Q: What does DFT-HSE06 give for monoclinic Zr3Ni2Si3Ge (No. 8)?
A: The calculated bandgap is 0.00 eV.

Q: What does DFT-PBEsol give for trigonal Sr3Cu2Zn2As4 (No. 164) (+2.4% biaxial strain in the (0001) plane, other dimensions held)?
A: The calculated bandgap is 0.00 eV.

Q: What does PBEsol0 give for FrCs3H4O4 (P1) (P1 order with 50% unlike pairs)?
A: The calculated bandgap is 5.53 eV.

Task: estimate the DD-r2SCANH result for tetragonal Rb2O8IBr (No. 119) (on the lattice of Cs2O8IBr).
Answer: calculated bandgap 7.43 eV

Task: estimate the DFT-HSE06 result for Pb6SSe3Te2 (P3m1).
Answer: calculated bandgap 0.94 eV

Task: estimate the HLE17 result for Al4Ge4Te3S (Pm) (on the lattice of Ga4Ge4Te3S).
Answer: calculated bandgap 1.17 eV

Task: estimate the DD-r2SCANH result for triclinic C22H12N2O2S (No. 2).
Answer: calculated bandgap 2.51 eV

Q: What does r2SCAN+D3(BJ) give for triclinic CH3F2NOS (No. 2) (+2% biaxial strain in the (100) plane, other dimensions held)?
A: The calculated bandgap is 5.66 eV.